Calculated properties

formula & symmetry & functional & result \\
\hline
Ti2ZnN & Cmcm & OFR2 & density of states within about 0.4 eV of the Fermi level 0.536 states/eV per atom \\
Ba$_3$Ti$_2$S$_6$ & I4/mmm, no. 139 & r²SCAN & density of states within about 0.4 eV of the Fermi level 0.538 states/eV per atom; spin polarisation near the Fermi level 68.71 %; largest spin moment on one atom 0.610 μB \\